Computed values

| compound | method | remark | result |
|---|---|---|---|
| amorphous InGaO<sub>3</sub> | r²SCAN+rVV10 | a learned potential made the glass | mass per unit volume 6.09 g/cc |
| amorphous germanium-tellurium (47 at.% Ge and 53 at.% Te) | r²SCAN with HSE06's shift | a learned potential made the glass | n(1550 nm) 4.658 |